Computed values

crystal, symmetry, system, functional, remark, result
amorphous InGaZnO4 (cooled at 270 K/ps), -, "O atom (neighbours Ga at 1.84 Å (which has 4 O), Ga at 1.91 Å (5 O), Zn at 2.02 Å (5 O)), defect-free, quenched sample 5, 1 eV broadening, energy scale calibrated to ZnO's measured peak", LAK with a full core hole on r²SCAN geometries, not checked against measurements; a learned potential made the glass, peak cross-section of the O K-edge absorption (1st of 3 peaks) 0.99 Mb; peak cross-section of the O K-edge absorption (2nd of 3 peaks) 0.73 Mb; peak cross-section of the O K-edge absorption (3rd of 3 peaks) 0.54 Mb
ScF3(100) surface at its five-coordinated site, -, "ligand transfer F* + AlCl(CH3)2 → CH3* + AlFCl(CH3), which hands CH3 to a top Sc atom (originally bonded to 5 F; already with 2 CH3 in place of as many F), 1.62 nm^2 surface supercell", r²SCAN+rVV10, not checked against measurements, adsorption energy before reaction (negative if bound) -2.48 eV
MgO, Fm-3m, "Co on Mg's site, net spin 2 μB at charge +1 and 3 μB at charge 0, in a metastable form at charge +1", HSE06 + one-dimensional multiphonon theory, "a lower electronic state was found; from an extrapolated curve; other routes probably dominate; such values missed their lab check badly, and real capture can be far faster", direct multiphonon capture cross-section at 300 K (hole capture at charge 0) 5.9e-19 cm²; direct multiphonon capture cross-section at 150 K (hole capture at charge 0) 8.6e-19 cm²; direct multiphonon capture cross-section at 450 K (hole capture at charge 0) 4.5e-19 cm²; direct multiphonon capture coefficient at 300 K (hole capture at charge 0) 4.6e-12 cm³/s; activation energy of the capture cross-section near 300 K (hole capture at charge 0) -0.02 eV
amorphous oxide of In and Ga in the atomic ratio 1:5, -, "Ga atom (bonded to 5 O; 3.71 Å from the defect) at an O vacancy (charge +2; the missing O was bonded to 1 In and 2 Ga; nearest metals Ga at 2.2 Å, Ga at 2.4 Å, Ga at 2.8 Å, Ga at 2.8 Å and In at 2.9 Å)", r2SCAN, such values missed their lab check; a learned potential made the glass, quadrupole coupling C_Q of ⁷¹Ga 18.1 MHz; field-gradient asymmetry η 0.32
monoclinic hafnium dioxide, -, "complex formed by substitutional Ti on the Hf site and an O vacancy (Ti_Hf–V_O), O site surrounded by 4 Hf atoms averaging 2.20 Å away, m_tot(q = -1) = 1 μB, m_tot(q = -2) = 2 μB", HISS, -, mass-weighted displacement ΔQ between the charge states (-1/-2) 1.62 amu^½ Å; largest displacement of an atom between the charge states (-1/-2) 0.14 Å
amorphous oxide of Ga and Zn in the atomic ratio 2:1, -, "Ga atom (bonded to 4 O; 3.94 Å from the defect) at interstitial H (charge -1; as a hydroxyl; nearest metals Ga at 2.5 Å, Zn at 2.5 Å, Zn at 2.5 Å, Zn at 2.6 Å and Ga at 2.7 Å)", HSE06 on r²SCAN geometries, such values missed their lab check; a learned potential made the glass; metals trap two of the electrons; includes a lasting rearrangement of the glass, quadrupole coupling C_Q of ⁷¹Ga -23.4 MHz
ordinary bond between two Si atoms near the boundary between SiO2 and Si0.5Ge0.5(001) epitaxially strained to Si, -, "1.6 Å into the Si0.5Ge0.5 from interface 1, total charge 0, reaction: Si-Si + NH3 → Si-NH2 + H-Si", RPBE + transition-state theory with a kT/h prefactor, one path at one site in one model; an end point may not be fully relaxed; the start differs between HSE06 and r2SCAN; not checked against measurements, log10 of the zero-point-corrected forward rate per second (at 125 °C) -15.7; log10 of the zero-point-corrected forward rate per second (at 400 °C) -3.8
α-quartz SiO2(10-10) (7.6 vicinal silanols nm⁻²), -, "reaction O-H* + SiH3(NiPr2) → O-SiH3* + HNiPr2 (first ligand exchange), periodic surface cell, 1.31 nm²", transition-state theory on ωB97M-V//r²SCAN+rVV10, r2SCAN+rVV10 missed its lab check on barriers; this method's largest rise lies between other states, "log10 of the rate constant of crossing the barrier in s⁻¹ (from an intermediate, 100 °C) 11.4; log10 of the rate constant of crossing the barrier in s⁻¹ (from an intermediate, 200 °C) 11.7; log10 of the rate constant of crossing the barrier in s⁻¹ (from an intermediate, 300 °C) 11.9; log10 of the rate constant of crossing the barrier in s⁻¹ (from an intermediate, 400 °C) 12.0"